* Na₂H₂SSe in Pm, monoclinic: HSE06 computed band gap 3.97 eV
* TlSbF₄ in C2, monoclinic, (001) biaxial strain, ε = +1%: HISS (remark: without LO-TO splitting) highest-frequency Γ mode without LO–TO splitting 552 1/cm